compound	symmetry	theory	result	observed
BaCaMg intermetallic	I4mm, #107	r2SCAN	saturation magnetic polarisation Js 0.011 T; spin polarisation P(EF) -21 %	-
RbCoFeCl6	C2	r2SCAN+U+rVV10	saturation magnetic polarisation Js 0.38 T	-
TlPuVO6 (thallium plutonium vanadium oxide)	C2, #5	r2SCAN	saturation magnetic polarisation Js 0.14 T	-
TiNiRh4Zn2 intermetallic	P4/mmm, #123	r2SCAN	saturation magnetic polarisation Js 0.24 T; spin polarisation P(EF) 27 %	-
Ba3PdP (barium palladium phosphide)	P21/c, #14	r2SCAN+rVV10	saturation magnetic polarisation Js 0.050 T; spin polarisation P(EF) 54 %	-
CsMn4S8	R-3m	r2SCAN+rVV10	saturation magnetic polarisation Js 0.18 T; spin polarisation P(EF) -41 %	-
Fe3Pt intermetallic	I4/mmm, #139	r2SCAN	saturation magnetic polarisation Js 2.06 T; spin polarisation P(EF) -48 %	Fe3Pt (Cu3Au (L1_2) type, ordered, Pm-3m): saturation moment per atom = 2.2 μB (extrapolated to 0 K, magnetization)
YCo2As2 (yttrium cobalt arsenide)	I4/mmm, #139	r2SCAN	saturation magnetic polarisation Js 0.25 T; spin polarisation P(EF) 1 %	-
Mg2Nb2MoO8 (magnesium niobium molybdenum oxide)	C2/c, #15	r2SCAN+U	saturation magnetic polarisation Js 0.079 T	-
Cs2Sr2PuO6 (cesium strontium plutonium oxide)	C2/m, #12	r2SCAN	saturation magnetic polarisation Js 0.099 T	-
CrMnFe intermetallic	P3m1, #156	r2SCAN	saturation magnetic polarisation Js 1.15 T; spin polarisation P(EF) 0.0 %	-
MnV(PO4)2	P21/m, #11	r2SCAN+U	saturation magnetic polarisation Js 0.49 T	-
Hf2TiBi2	Cmc21	r2SCAN	saturation magnetic polarisation Js 0.030 T; spin polarisation P(EF) -43 %	-
CdMnCr4Se8 (cadmium manganese chromium selenide)	F-43m, #216	r2SCAN	saturation magnetic polarisation Js 0.64 T	-
Co2ZnGa5	P42/m	r2SCAN	saturation magnetic polarisation Js 0.087 T; spin polarisation P(EF) -15 %	-
Ba2SrTaO6 (barium strontium tantalum oxide)	P21/c, #14	r2SCAN	saturation magnetic polarisation Js 0.071 T; spin polarisation P(EF) -100 %	-
Mn(O2)2	P2/m, #10	r2SCAN	saturation magnetic polarisation Js 0.67 T; spin polarisation P(EF) 100 %	-
Bi2O3(SeO4)	P1, #1	r2SCAN	saturation magnetic polarisation Js 0.040 T	-
HfFeIr4Zn2 intermetallic	P4/mmm, #123	r2SCAN	saturation magnetic polarisation Js 0.43 T; spin polarisation P(EF) 51 %	-
LiEuAs2O7	P1, #1	r2SCAN	saturation magnetic polarisation Js 0.44 T	-
WCo2Pt intermetallic	I-4m2, #119	r2SCAN	saturation magnetic polarisation Js 0.58 T; spin polarisation P(EF) 32 %	-
K2Co3S4	Fmmm	r2SCAN	saturation magnetic polarisation Js 0.19 T	-
CrRh7 intermetallic	Fm-3m, #225	r2SCAN	saturation magnetic polarisation Js 0.18 T; spin polarisation P(EF) 18 %	-
Hf2Fe3Ge	R-3m	r2SCAN	saturation magnetic polarisation Js 0.59 T; spin polarisation P(EF) 8 %	-